DFT results

Compound	Symmetry	System	Theory	Remark	Result	measured
monoclinic HfLiAu3Hg	Cm	-	MACE-MPA-0 (machine-learned potential)	-	compression modulus 78 GPa	-
triclinic TiNb2Mo6(001) slab	P-1	15.1 Å thick film	DFT-r2SCAN	-	work function φ 4.0 eV	-
orthorhombic Cu3VS2Te2	Cmm2	Zn replacing Cu (Zn_{Cu}) (site 2 of 2), on 1 of 12 sublattice sites	r2SCAN+rVV10	-	ΔE_sub 0.1 eV	-
tetragonal TiPtAu(110) slab	P4/nmm	9.5 Å thick film	r2SCAN+rVV10	-	work function φ 4.8 eV	-
orthorhombic Ca2Au3Zn4Sn	C222	Pd replacing Au (PdAu) (8-fold site), on 1 of 9 sublattice sites	GAM	-	average DOS within approximately ±0.4 eV of the Fermi level 0.409 states/eV per atom	-
kesterite Cu2ZnSnSe4	-	Cr replacing Cu (CrCu) (site 1 of 2), on 1 of 8 sublattice sites	PBEsol+DMFT	-	largest long-lived d-shell local moment in the paramagnetic state 4.701 Bohr magnetons; maximum short-time (τ = 0) d-shell moment 4.734 Bohr magnetons	-
hexagonal HfPdNiAl	P-6m2	neutral antisite Ni on the Pd sublattice (NiPd), 32-atom supercell	optB88-vdW	-	average DOS within approximately ±0.4 eV of the Fermi level 0.571 states/eV per atom	-
orthorhombic SrMoO4	Cmcm	-	DFT-HSE06	-	unit cell dimension a 7.687 Å; length of lattice vector b 6.846 Å; length of lattice vector c 7.683 Å; density 4.067 g cm⁻³; mean NN distance 1.880 Å; shortest nearest-neighbor distance 1.754 Å	SrMoO4 (I41/a): density = 4.662 g/cm³ (298 K)
ZrNi2Si	-	slab model of the (10-10) surface, ~10 Å thick, indexed on the ordered crystal's axes, outermost Ni replaced by Ru	DFT-r2SCAN	-	average DOS within approximately ±0.2 eV of the Fermi level 0.509 states/eV per atom	-
monoclinic BaSrCa2Cu	P2/m	La replacing Ba (LaBa), on 1 of 6 sublattice sites	DFT-PBEsol	-	ΔE_sub 0.8 eV	-
Sc5Ru4Au	P4/mmm	(101) surface, 9.4 Å film	SOGGA	-	average DOS within approximately ±0.2 eV of the Fermi level 0.799 states/eV per atom	-
NiCo2Te4	I41/amd	neutral Ni vacancy, 28-atom cell	DFT-PBEsol	doubtful: it relaxed to a cell whose proportions differ from the given one's by over 8%	average DOS within approximately ±0.4 eV of the Fermi level 0.459 states/eV per atom	-
ZrTaC2	P3m1	neutral C vacancy (site 3 of 6), 36-atom cell	DFT (LDA)	-	average DOS within approximately ±0.4 eV of the Fermi level 0.237 states/eV per atom	-
CsRb4I5	R-3m	Ba substituting for Rb (site 2 of 2), 1 in 12	DFT-r2SCAN	-	ΔE_sub 0.9 eV	-
orthorhombic TiWO4	Pnc2	-	CHGNet 0.3.0 (machine-learned potential)	-	Debye temperature from elastic constants 347.4 K	-
monoclinic MgGa5(100) slab	C2/m	9.1 Å thick film	DFT-HSE06	doubtful	average DOS within approximately ±0.2 eV of the Fermi level 0.264 states/eV per atom	-
ScNbPd6	P4/mmm	neutral Nb vacancy, 32-atom cell, from the pure elements	LAK	doubtful: it includes the strain energy of another functional's geometry	defect formation energy 0.5 eV	-
YAlGeO5	Pbam	N substituting for O (next to 2 Ge), 1 in 20	SevenNet-0+D3(BJ) (machine-learned potential)	-	ΔE_sub 4.5 eV	-
Ta4Rh	-	slab model of the (110) surface, approx. thickness: 10 Å, orientation: {310} (parent cubic basis), substitution: V for outermost Ta	DFT-PBEsol	-	mean NN distance 2.681 Å; thickness between the outermost atoms 8.327 Å; nearest-neighbor distance between a substituted site and the rest of the film 2.601 Å	-
trigonal NaCuClI	P3m1	neutral antisite Cl on the I sublattice (ClI), 36-atom supercell	DFT-PBEsol	-	mean radial shift ⟨Δr⟩ of the defect's first neighbours (negative if inward) -0.151 Å; maximum host-atom displacement 0.504 Å	-
BaPt3	R-3m	La substituting for Ba, 1 in 8	DFT-PBEsol	-	ΔE_sub -0.4 eV	-
rhombohedral In6Sn	R-3	Cd replacing Sn (CdSn), on 1 of 5 sublattice sites	HISS	-	average DOS within approximately ±0.4 eV of the Fermi level 0.451 states/eV per atom	-
tetragonal WCo2Pt	I-4m2	neutral W vacancy (VW), 36-atom supercell	DFT-r2SCAN	-	average DOS within approximately ±0.4 eV of the Fermi level 0.616 states/eV per atom; spin polarization ratio near the Fermi energy -19.54 %; cell spin magnetic moment 21.84 Bohr magnetons; largest local spin magnetic moment μ_spin 1.695 Bohr magnetons	-
hexagonal W2N3	-	As replacing N (AsN) (3-fold site), on 1 of 24 sublattice sites	r2SCAN+rVV10	-	average DOS within approximately ±0.4 eV of the Fermi level 0.300 states/eV per atom	-